First-principles data

crystal  space group  system  method  result
La2AsTe  R-3m, #166  -0.5% biaxial strain in the (11-20) plane  LDA  density of states within about 0.2 eV of the Fermi level 0.384 states/eV per atom; mean Fermi velocity 6.346 10⁵ m/s; energy relative to the unstrained cell 0.606 meV/atom; mean in-plane stress, positive in tension -0.655 GPa
CoB  Pnma, #62  -1.6% biaxial strain in the (001) plane  r2SCAN  density of states within about 0.2 eV of the Fermi level 0.160 states/eV per atom; energy relative to the unstrained cell 6.495 meV/atom; mean in-plane stress, positive in tension -8.969 GPa
Pd8TeS  P-4  -1.6% biaxial strain in the (001) plane  PBEsol  density of states within about 0.2 eV of the Fermi level 0.453 states/eV per atom; energy relative to the unstrained cell 3.510 meV/atom; mean in-plane stress, positive in tension -2.189 GPa
Rh2PdSn  I4/mmm, #139  -  HSE06  density of states within about 0.2 eV of the Fermi level 0.873 states/eV per atom; mean Fermi velocity 4.147 10⁵ m/s